DFT results

compound  symmetry  functional  remark  direction-averaged hole mass m<sub>h</sub> (harmonic mean) [m_0]
NaAlPb<sub>2</sub>O<sub>6</sub>  R3  DFT-LDA  doubtful  3.266
SbAlTe3  P21/m  HSE06 hybrid DFT  doubtful: the gap is so narrow that the bands may be inverted  0.551